DFT results

[GGA-PBEsol] MgCd2C3N6 (C2/m), (010) surface, 5.2 Å film: electron affinity (EA) = 2.80 eV